formula, symmetry, theory, remark, bulk modulus [GPa]
Al1 As5 Ga2 In2, "R3m, No. 160", DFT (PBEsol), -, 63
InAlBAs3, P3m1, MACE-MPA-0 (machine-learned potential), -, 69
Ge1 Hf1 O8 Si1 Sn1, "Pmmm, No. 47", DFT (r2SCAN), -, 243
Al1 O4 Sc1 Zn1, "R3m, No. 160", DFT (r2SCAN), -, 192
HfSiC2, R3m, PET-OMAD-S (machine-learned potential), doubtful: the cell is unstable against strain in DFT, 166
Pt2 S2 Se4 Sn1, "C2, No. 5", PET-MAD-S 1.6+D3(BJ) (machine-learned potential), -, 41
Bi1 Sb1 Se1 Te2, "R3m, No. 160", PET-MAD-S 1.6+D3(BJ) (machine-learned potential), -, 32
Al2 As1 P1, "Cm, No. 8", MACE-MPA-0+D3(BJ) (machine-learned potential), -, 96
C3 Ge2 Si5, "C2, No. 5", DFT (PBEsol), -, 144
Ge1 O2 Sn1, "Cm, No. 8", DFT (PBEsol), -, 49
In1 N2 Sc1, "C2/m, No. 12", PET-OMat-S (machine-learned potential), -, 178
Ti2AlAs, Imm2, MACE-MPA-0 (machine-learned potential), -, 137
Ge1 Mg2 O6 Si1, "Cm, No. 8", SevenNet-l3i5 (machine-learned potential), -, 114
Ga3Al3As5P, Cm, GFN1-xTB (tight binding), -, 63